Mn6Co6Ga3Ge (space group R3m, #160) / r2SCAN / total magnetic moment per atom 0.82 μB per atom
Ag3SiTe4 (space group I-42m, #121) / r2SCAN+rVV10 / total magnetic moment per atom 0.00 μB per atom